DFT results

| formula | space group | case | theory | remark | defect formation energy [eV] |
|---|---|---|---|---|---|
| Pb4S4Se3Sn3 | Cm | v_S^0 (site 4 of 4), pure-element reservoirs, 42-atom supercell | r2SCAN+SOC | doubtful: it includes the strain energy of another functional's geometry | 2.23 |
| RuIr6Ni | P4/mmm | neutral Ir vacancy (next to 8 Ir and 4 Ni), 32-atom cell, from the pure elements | PET-OMat-S (machine-learned potential) | - | 2.06 |
| La3Ni8Sc | Cm | v_La^0 (next to 4 La and 12 Ni), pure-element reservoirs, 36-atom supercell | r²SCAN | - | -0.28 |
| BiPdSe | P213 | H_i^0, pure-element reservoirs, 24-atom supercell | MACE-MPA-0 (machine-learned potential) | - | 0.43 |
| CaCu2Mg2 | I4/mmm | Cu_i^0, pure-element reservoirs, 25-atom supercell | MACE-MPA-0 (machine-learned potential) | - | 0.90 |
| In2Al5As7 | Cm | neutral As-on-In antisite (site 2 of 2), 42-atom cell, from the pure elements | r²SCAN | - | 2.03 |
| Ca3Ga3GePd2 | P31m | Ge_Ga^0, pure-element reservoirs, 27-atom supercell | r²SCAN | - | 0.19 |
| Br12Ca2HfTh | Pmm2 | v_Br^0 (site 3 of 8), pure-element reservoirs, 32-atom supercell | rVV10 | - | 3.24 |
| Al9Ru2Y3 | Immm | v_Y^0 (17-fold site), pure-element reservoirs, 42-atom supercell | PET-OMat-S (machine-learned potential) | - | 3.83 |
| LaSc2BiO6 | Pmm2 | neutral F interstitial, 30-atom cell, from the pure elements | GGA-PBEsol | - | -1.59 |
| ordered Si0.5Ge0.5 | Imm2 | v_Ge^0 (next to 2 Ge and 2 Si), 32-atom cell, Ge-rich growth conditions | LDA | - | 2.85 |
| GaSeZr | P4/nmm | Se_Ga^0, pure-element reservoirs, 24-atom supercell | r2SCAN+SOC | doubtful: it includes the strain energy of another functional's geometry | -1.45 |
| CuI6Zr | C2 | v_Zr^0, pure-element reservoirs, 32-atom supercell | BEEF-vdW | doubtful: it includes the strain energy of another functional's geometry | 5.99 |
| ordered Hf0.5Zr1.5SnN | P3m1 | Zr_Hf^0, pure-element reservoirs, 32-atom supercell | OFR2 | doubtful: it includes the strain energy of another functional's geometry | -0.21 |
| Ru3Ta2 | I4/mmm | v_Ta^0, 25-atom cell, Ru-rich growth conditions | r²SCAN | - | 2.30 |
| As4Ga4InN | Cm | In_Ga^0 (site 1 of 4), pure-element reservoirs, 30-atom supercell | HSE06 | doubtful: it includes the strain energy of another functional's geometry | 0.57 |
| La3Zn2Sn2 | Immm | neutral O interstitial, 35-atom cell, from the pure elements | r²SCAN | - | -5.02 |
| AuCoO2 | R-3m | neutral O vacancy, 28-atom cell, from the pure elements | r2SCAN+rVV10 | - | 3.30 |
| GeLa3Se2 | Immm | La_i^0, pure-element reservoirs, 30-atom supercell | r2SCAN+SOC | doubtful: it includes the strain energy of another functional's geometry | 3.99 |
| Sc4GeC2Bi | P-6m2 | neutral Ge vacancy, 32-atom cell, from the pure elements | SOGGA | doubtful: it includes the strain energy of another functional's geometry | 1.66 |
| GaAl3N2As2 | P3m1 | neutral As vacancy (next to 4 Al), 32-atom cell, from the pure elements | r²SCAN | - | 2.16 |
| CoGa6Ni2 | P-3m1 | Co_Ni^0, pure-element reservoirs, 36-atom supercell | r2SCAN+rVV10 | - | 0.64 |
| Al2RhRu | Fm-3m | Al_Rh^0, pure-element reservoirs, 32-atom supercell | LAK | doubtful: it includes the strain energy of another functional's geometry | 1.46 |
| Pd2PtSe3Te3 | P3m1 | Te_Pt^0, pure-element reservoirs, 36-atom supercell | r²SCAN | - | 1.95 |
| SnPbS2 | Pmmm | neutral Sn-on-Pb antisite (site 1 of 2), 24-atom cell, from the pure elements | r²SCAN | - | 0.57 |
| AgSe3SrY | C2/m | v_Ag^0, pure-element reservoirs, 36-atom supercell | LDA | doubtful: it includes the strain energy of another functional's geometry | 0.70 |
| Hf4InN2Zn | P-6m2 | Hf_Zn^0, pure-element reservoirs, 32-atom supercell | LDA | doubtful: it includes the strain energy of another functional's geometry | 0.59 |
| GeLaZr | P4/nmm | Zr_i^0, pure-element reservoirs, 24-atom supercell | HSE06 | doubtful: it includes the strain energy of another functional's geometry | 2.57 |
| Ir2RhPt | P4/mmm | neutral Rh-on-Ir antisite, 32-atom cell, from the pure elements | BEEF-vdW | doubtful: it includes the strain energy of another functional's geometry | -0.21 |
| Ga4Ge3Sr2Zn | P-4m2 | Ge_Ga^0 (site 3 of 3), pure-element reservoirs, 30-atom supercell | PET-MAD-S 1.6 (machine-learned potential) | - | 0.35 |
| In4Ga3P3As4 | Cm | neutral P-on-Ga antisite (site 1 of 3), 42-atom cell, from the pure elements | PET-OMat-S (machine-learned potential) | - | 2.00 |
| AlNaP2S6 | Fdd2 | Na_i^0, pure-element reservoirs, 40-atom supercell | PET-OMat-S (machine-learned potential) | - | -1.57 |